Simulation summary

When C7H7ClO4 (P-1) is calculated with r²SCAN+rVV10, the hole mass (at 3° from a) is 1.9 m_e and the hole mass (at 4° from b) is 16 m_e.

When AgAuSe4 (P2/c) is calculated with r2SCAN meta-GGA, the hole mass (at 5° from the normal to the bc plane) is 0.38 m_e, the hole mass (at 5° from c) is 0.42 m_e and the hole mass (along b) is 0.69 m_e.

When Ga2MnO8W (Cmmm) is calculated with r²SCAN+U, the hole mass (along a) is 1.5 m_e, the hole mass (along b) is 2.3 m_e and the hole mass (along c) is 2.8 m_e.

When Cd2Na3NpS6 (C2/m) is calculated with r2SCAN meta-GGA, the hole mass (along a) is 2.6 m_e, the hole mass (along b) is 2.8 m_e and the hole mass (normal to the ab plane) is 27 m_e.

We ran r²SCAN+rVV10 on AtBrCa (C2/m) and found that its hole mass (along b) is 0.42 m_e, its hole mass (at 5° from c) is 5.8 m_e and its hole mass (at 5° from the normal to the bc plane) is 11 m_e.

We ran r2SCAN meta-GGA on F2FrI (R-3m) and found that its hole mass (in the ab plane) is 3.7 m_e and its hole mass (along c) is 26 m_e.

When TaHSeS (R3m) is calculated with r²SCAN+rVV10, the hole mass (in the ab plane) is 0.64 m_e and the hole mass (along c) is 1.2 m_e.

We ran r2SCAN meta-GGA on CaBi2RuO6 (C2) and found that its hole mass (along b) is 3.3 m_e and its hole mass (along a) is 10 m_e.